{"compound": "Ga8Mg3La3", "space_group": "Immm", "method": "r2SCAN meta-GGA", "permittivity at 633 nm (ε1)": -0.79, "permittivity at 633 nm (ε2)": 29}